Compound & System & Theory & Remark & Energy relative to H on the surface [eV] \\
\hline
H at a subsurface interstitial site of the Co/Si-terminated CoSi(100) surface & 1.3 hydrogen atoms per nm², in the most stable of the sites lying 2.15 to 4.3 Å under the surface & r²SCAN+rVV10 on rescaled rev-vdW-DF2 geometries & the same calculation in rev-vdW-DF2 missed its lab check on pure metals; the slab may have a lower magnetic state & 1.12 \\
interstitial hydrogen beneath the stepped Mo(321) surface & hydrogen overlayer of 10.8 atoms/nm² (6 per cell), most loosely bound atom at its most stable interstitial site 2.15–4.3 Å deep, others left adsorbed & RPBE on rescaled rev-vdW-DF2 geometries & the same calculation in rev-vdW-DF2 missed its lab check on pure metals & 1.21 \\
interstitial H in the subsurface of Al-terminated θ-CuAl$_2$(001) & weakest-bound of 7 H_ads per cell (9.6 nm⁻²) taken to its lowest-energy H_sub site ≤ 2.15 Å deep, the rest remaining H_ads & rev-vdW-DF2 & this method missed its lab check on pure metals & 0.27 \\
hydrogen interstitial in the subsurface region of NiSi$_2$(111) (Si-terminated) & hydrogen overlayer of 9.8 atoms/nm² (5 per cell), most loosely bound atom at its most stable interstitial site 2.58–5.16 Å deep, others left adsorbed & RPBE on rescaled rev-vdW-DF2 geometries & the same calculation in rev-vdW-DF2 missed its lab check on pure metals & 1.47 \\
H at a subsurface interstitial site of Rh(111) & weakest-bound of 8 H_ads per cell (14.2 nm⁻²) taken to its lowest-energy H_sub site ≤ 2.15 Å deep, the rest remaining H_ads & RPBE on rescaled rev-vdW-DF2 geometries & the same calculation in rev-vdW-DF2 missed its lab check on pure metals & 0.60 \\
interstitial H in the subsurface of Si-terminated C54-TiSi$_2$(111) & axes a < b < c, the most weakly bound atom of an adsorbed layer of 10.3 H atoms/nm² (7 per cell), with the others left on the surface, most stable site up to 2.15 Å deep & BEEF-vdW on rescaled rev-vdW-DF2 geometries & the same calculation in rev-vdW-DF2 missed its lab check on pure metals; the clean surface is partly reconstructed; the layer reconstructs the surface, and other reconstructions may be lower & 0.70 \\
H at a subsurface interstitial site of Cu(111) & weakest-bound of 8 H_ads per cell (15.8 nm⁻²) taken to its lowest-energy H_sub site ≤ 2.15 Å deep, the rest remaining H_ads & BEEF-vdW on rescaled rev-vdW-DF2 geometries & the same calculation in rev-vdW-DF2 missed its lab check on pure metals; metastable, as a structure with another adatom moved lies lower & 0.33 \\
H at a subsurface interstitial site of the Al/Ni-terminated NiAl(110) surface & weakest-bound of 7 H_ads per cell (10.0 nm⁻²) taken to its lowest-energy H_sub site ≤ 2.15 Å deep, the rest remaining H_ads & RPBE on rescaled rev-vdW-DF2 geometries & the same calculation in rev-vdW-DF2 missed its lab check on pure metals & 0.61 \\
hydrogen interstitial in the subsurface region of Al$_3$Ta(110) (Al-terminated) & hydrogen overlayer of 10.0 atoms/nm² (7 per cell), most loosely bound atom at its most stable interstitial site 2.15–5 Å deep, others left adsorbed & BEEF-vdW on rescaled rev-vdW-DF2 geometries & the same calculation in rev-vdW-DF2 missed its lab check on pure metals & 0.84 \\
H at a subsurface interstitial site of Ir(111) & weakest-bound of 6 H_ads per cell (10.3 nm⁻²) taken to its lowest-energy H_sub site ≤ 2.15 Å deep, the rest remaining H_ads & r²SCAN+rVV10 on rescaled rev-vdW-DF2 geometries & the same calculation in rev-vdW-DF2 missed its lab check on pure metals; metastable, as a structure with another adatom moved lies lower & 1.48 \\
hydrogen interstitial in the subsurface region of CoSi$_2$(111) (Si-terminated) & weakest-bound of 5 H_ads per cell (10.1 nm⁻²) taken to its lowest-energy H_sub site ≤ 2.58 Å deep, the rest remaining H_ads & RPBE on rescaled rev-vdW-DF2 geometries & the same calculation in rev-vdW-DF2 missed its lab check on pure metals; the thin clean slab is slightly more stable with its upper planes slid & 1.26 \\